Crystal; Case; Theory; Remark; Ionization potential [eV]
Sb2Te3; sheet; LAK; -; 5.13
CdI4Sn; 2D sheet, lattice parameters set to PbSnI4 values; SCAN; -; 6.32
GeSnS2Se2; sheet; PBEsol; -; 5.89
MgI2; sheet; vdW-DF-cx; -; 6.25
S6TiZr; 2D sheet, ε_biax = +4.5% in plane; HSE06; doubtful; 6.52
Mo2SSe3Te4W2; 2D sheet, ε_biax = +0.5% in plane; PBE; doubtful; 5.51
MoTe2; 2D sheet, ε_biax = +3.6% in plane; PBEsol; -; 5.10
GeSSe; 2D sheet; PW91; doubtful; 6.11
MoSeTe; 2D sheet, ε_biax = +1.2% in plane; PBEsol; doubtful; 5.58
HfSnS4; sheet; PBE; -; 6.61
Hf2SSe3; 2D sheet, uniaxial strain of -0.8% parallel to the shortest primitive vector; PBEsol; -; 5.50
AlHO2; 2D sheet, in-plane uniaxial ε = +1.2%, ⊥ shortest lattice translation; revPBE; -; 5.85